Calculations on the (001) surface of Ir5Al6 (Immm) (19.0 Å film) with r2SCAN+rVV10 yield a surface energy of 2.18 J m⁻².
Calculations on the (010) surface of PtPd5 (C2/m) (4.1 Å film) with TM (remark: doubtful: it includes the strain energy of another functional's geometry) yield a surface energy of 2.22 J m⁻².
Calculations on SrI2(010) surface (Pbca, orthorhombic) (22.7 Å thick) with GGA-PBEsol yield a surface energy of 0.20 J m⁻².
Calculations on ScIrCoSn(110) surface (F-43m, cubic) (6.7 Å thick) with HSE (remark: doubtful: it includes the strain energy of another functional's geometry) yield a surface energy of 1.63 J m⁻².
With GGA-PBEsol, we obtain for SrIn2P2(11-20) surface (R-3m, rhombohedral) (8.2 Å thick) a surface energy of 0.78 J m⁻².
With GGA-PBEsol, we obtain for MnAl(100) surface (Pmma, orthorhombic) (14.9 Å thick) a surface energy of 1.94 J m⁻².
Calculations on Pb2CdS3(100) surface (Imm2, orthorhombic) (10.6 Å thick) with GGA-PBEsol yield a surface energy of 0.47 J m⁻².
With MACE-MPA-0 (machine-learned potential), we obtain for WMoCr(100) surface (P4/nmm, tetragonal) (6.1 Å thick) a surface energy of 3.23 J m⁻².
Calculations on TiCoAl2(11-20) surface (R-3m, rhombohedral) (6.9 Å thick) with PET-OMat-S (machine-learned potential) yield a surface energy of 1.52 J m⁻².
Calculations on Rh4Cu(10-11) surface (R-3m, rhombohedral) (4.6 Å thick) with PET-OMAD-S (machine-learned potential) yield a surface energy of 2.36 J m⁻².
With GGA-PBEsol, we obtain for the (110) surface of MgTi2Nb (P4/mmm) (7.0 Å film) a surface energy of 1.81 J m⁻².
With r²SCAN, we obtain for ordered Sc0.2In0.6Ga0.2N(100) surface (Imm2, orthorhombic) (6.9 Å thick) (remark: doubtful: the cells may differ in a second way, such as a distortion that only some of them made, so their differences needn't come from the stated change) a surface energy of 1.47 J m⁻².
With PET-OMAD-S (machine-learned potential), we obtain for the (001) surface of Y5Bi4S (I4/m) (9.2 Å film) a surface energy of 0.52 J m⁻².
Calculations on MgLa2Y(100) surface (I-4m2, tetragonal) (9.9 Å thick) with r²SCAN yield a surface energy of 0.81 J m⁻².
Calculations on Au6GeBi2(0001) surface (P-3m1, trigonal) (17.4 Å thick) with vdW-DF-cx (remark: doubtful: it includes the strain energy of another functional's geometry) yield a surface energy of 0.96 J m⁻².
Calculations on the (001) surface of PtAu5Cu6 (Immm) (5.9 Å film) with r2SCAN+SOC (remark: doubtful: it includes the strain energy of another functional's geometry) yield a surface energy of 1.40 J m⁻².
With SevenNet-l3i5 (machine-learned potential), we obtain for Sc2C(10-10) surface (P-3m1, trigonal) (11.4 Å thick) a surface energy of 1.12 J m⁻².
With SevenNet-0 (machine-learned potential), we obtain for Ti5Fe4Rh(110) surface (P4/mmm, tetragonal) (4.2 Å thick) a surface energy of 1.81 J m⁻².
With SOGGA, we obtain for Sc2Pd2Ag(100) surface (P4/mbm, tetragonal) (11.0 Å thick) (remark: doubtful: it includes the strain energy of another functional's geometry) a surface energy of 1.62 J m⁻².
With GGA-PBEsol, we obtain for SrSeO3(100) surface (Pnma, orthorhombic) (12.5 Å thick) a surface energy of 0.29 J m⁻².
With BEEF-vdW, we obtain for the (001) surface of LuSn2 (Cmcm) (10.6 Å film) (remark: doubtful: it includes the strain energy of another functional's geometry) a surface energy of 0.88 J m⁻².
Calculations on the (001) surface of YbBr2 (Pnnm) (10.6 Å film) with r²SCAN yield a surface energy of 0.45 J m⁻².
With GGA-PBEsol, we obtain for V3Mo2Ru(010) surface (Cmmm, orthorhombic) (12.8 Å thick) a surface energy of 3.01 J m⁻².
Calculations on BaAu2P4(100) surface (Fddd, orthorhombic) (4.9 Å thick) with r²SCAN (remark: doubtful: it includes the strain energy of another functional's geometry) yield a surface energy of 0.84 J m⁻².
With HSE12s+SOC, we obtain for YScRuAg(110) surface (P4mm, tetragonal) (7.0 Å thick) (remark: doubtful: it includes the strain energy of another functional's geometry) a surface energy of 1.43 J m⁻².
With HSE, we obtain for Zr2PtGe2(100) surface (P4/mbm, tetragonal) (6.5 Å thick) (remark: doubtful: it includes the strain energy of another functional's geometry) a surface energy of 1.68 J m⁻².
With GGA-PBEsol, we obtain for the (110) surface of MgRh3In2 (P4/mmm) (4.5 Å film) a surface energy of 1.58 J m⁻².
Calculations on Zr2Ta2MoC5(010) surface (Imm2, orthorhombic) (4.5 Å thick) with r²SCAN yield a surface energy of 1.63 J m⁻².
Calculations on Hf2TiN(010) surface (Immm, orthorhombic) (4.1 Å thick) with PET-MAD-S 1.6 (machine-learned potential) yield a surface energy of 1.94 J m⁻².
With DFT-LDA, we obtain for ordered Ga0.25Al0.75As0.75Sb0.25(11-20) surface (P3m1, trigonal) (8.2 Å thick) (remark: doubtful: it includes the strain energy of another functional's geometry) a surface energy of 0.71 J m⁻².
With WC, we obtain for ZnIn4P4S(11-20) surface (R3m, rhombohedral) (4.1 Å thick) (remark: doubtful: it includes the strain energy of another functional's geometry) a surface energy of 0.54 J m⁻².
Calculations on the (100) surface of CeNi2Si2 (I4/mmm) (6.0 Å film) with r²SCAN (remark: doubtful: it includes the strain energy of another functional's geometry) yield a surface energy of 1.67 J m⁻².